Computed values

ordered Mg0.5Zn0.5O(010) surface in Pmc21, 5.6 Å thick
functional: optB86b-vdW
remark: doubtful: it includes the strain energy of another functional's geometry
γ_surf: 1.44 J m-2

HfCo2Si2(100) surface in I4/mmm, 7.4 Å thick
functional: SevenNet-l3i5 (machine-learned potential)
γ_surf: 2.15 J m-2

Zn2BeS2Se(010) surface in Imm2, 5.6 Å thick
functional: PBEsol
γ_surf: 0.60 J m-2

MnP-type ZrTe in Pnma, (001) surface, 14.0 Å film
functional: PBEsol
remark: doubtful: it includes the strain energy of another functional's geometry
γ_surf: 1.22 J m-2

rock-salt LaSb in Fm-3m, (001) surface, 16.4 Å film
functional: PBE
γ_surf: 0.49 J m-2

Ti2CN(11-20) surface in R-3m, 9.1 Å thick
functional: PET-MAD-S 1.6 (machine-learned potential)
γ_surf: 3.54 J m-2

Ga3NAs2 in P3m1, (11-20) surface, 5.6 Å film
functional: PBE
remark: doubtful: it includes the strain energy of another functional's geometry
γ_surf: 0.31 J m-2

NiMgO2(10-10) surface in R-3m, 3.5 Å thick
functional: PET-OMat-S (machine-learned potential)
γ_surf: 1.80 J m-2